{"formula": "4H-carborundum", "sg": "#186", "case": "Mo(Si) defect, 4H polytype, charge 0, spin 1, on the quasi-cubic site of Si, about C3v symmetry, nucleus: Si with 4 C at 1.87 to 1.90 Å, 3.04 Å from the atom with the most spin, mean of 3 alike", "xc": "PBEsol on HSE06 geometries", "remark": "the isotropic part lacks core polarization", "isotropic ²⁹Si hyperfine coupling a [MHz]": -32.0, "axial ²⁹Si hyperfine coupling b (A∥ = a + 2b) [MHz]": -1.44}